[r²SCAN with semicore states] amorphous InGaZnO4 of low density (5.24 g/cm³), Zn atom (bonded to 4 O at 1.95 to 2.08 Å), defect-free, quenched sample 1 (remark: such values missed their lab check; a learned potential made the glass): ⁶⁷Zn quadrupolar coupling constant C_Q = -21.3 MHz